At the HSE06 with spin-orbit coupling where it matters, averaged at 300 K level, Cd3SbI2Cl (Pm) shows an average effective mass of holes with the HSE06 hybrid functional of 0.37 m_0.
At the HSE06 with spin-orbit coupling where it matters, averaged at 300 K, over all directions level, AgAlSeS (I212121, No. 24) shows an average effective mass of holes with the HSE06 hybrid functional of 1.40 m_0.
At the HSE06 with spin-orbit coupling where it matters, averaged at 300 K, over all directions level, TlIn5S8 (Cm) shows an average effective mass of holes with the HSE06 hybrid functional of 1.38 m_0.
According to HSE06 with spin-orbit coupling where it matters, averaged at 300 K, PbGe2I6 (P-31m, No. 162) (carriers: holes) has an average effective mass of holes with the HSE06 hybrid functional of 0.93 m_0.
According to HSE06 with spin-orbit coupling where it matters, averaged at 300 K, over all directions, MgCdO2 (R-3m, No. 166) has an average effective mass of holes with the HSE06 hybrid functional of 1.25 m_0.
According to HSE06 with spin-orbit coupling where it matters, averaged at 300 K, over all directions, CaSc2O4 (Cmce, No. 64) has an average effective mass of holes with the HSE06 hybrid functional of 1.99 m_0.
At the HSE06 with spin-orbit coupling where it matters, averaged at 300 K, over all directions level, GeSe2 (I-42d) (carriers: holes) shows an average effective mass of holes with the HSE06 hybrid functional of 0.752 m_0.
According to HSE06 with spin-orbit coupling where it matters, averaged at 300 K, over all directions, ullmannite-type BiIrS has an average effective mass of holes with the HSE06 hybrid functional of 0.397 m_0.
At the HSE06 with spin-orbit coupling where it matters, averaged at 300 K, over all directions level, CsAs5S8 (Cm, No. 8) shows an average effective mass of holes with the HSE06 hybrid functional of 1.02 m_0.
At the HSE06 with spin-orbit coupling where it matters, averaged at 300 K, over all directions level, Hf3SnO8 (P2, No. 3) (carriers: holes) shows an average effective mass of holes with the HSE06 hybrid functional of 3.49 m_0.
According to HSE06 with spin-orbit coupling where it matters, averaged at 300 K, P2Se5 (P21/c, No. 14) has an average effective mass of holes with the HSE06 hybrid functional of 2.42 m_0.
According to HSE06 with spin-orbit coupling where it matters, averaged at 300 K, LaBi5O9 (Cm, No. 8) has an average effective mass of holes with the HSE06 hybrid functional of 2.70 m_0.
According to HSE06 with spin-orbit coupling where it matters, averaged at 300 K, over all directions, Zn2VN3 (Cmc21, No. 36) has an average effective mass of holes with the HSE06 hybrid functional of 1.17 m_0.
At the HSE06 with spin-orbit coupling where it matters, averaged at 300 K, over all directions level, Zn2GeS4 (I-4, No. 82) shows an average effective mass of holes with the HSE06 hybrid functional of 0.89 m_0.
According to HSE06 with spin-orbit coupling where it matters, averaged at 300 K, over all directions, Ga7BN8 (Cm, No. 8) has an average effective mass of holes with the HSE06 hybrid functional of 1.69 m_0.